[RPBE] H2O adsorbed on W(110), with half a layer of O in threefold hollows (2×1), coverage 0.88 per nm², intact: shortest adsorbate–surface O–W distance = 2.45 Å